First-principles data

| Crystal | System | Functional | Remark | Zn 2p3/2 binding energy shift with respect to the Zn atom bonded to 2 C in ZnEt2 vapour [eV] |
|---|---|---|---|---|
| hydroxylated wurtzite ZnO(0001), with 5.6 bridging OH per nm² | Zn atom (in C2H5OZn; bonded to O, and to 2 O of the surface) of the adsorbed product of the step O-ZnEt* + H2O2 → O-Zn(OEt)* + H2O (earlier: ZnEt2 binds at O-H and loses Et as C2H6), coverage 0.92 per nm² | PBEsol ΔSCF on r²SCAN+rVV10 geometries | not checked against measurements; the slab has an unscreened polarization field; the product may have lower forms | -3.90 |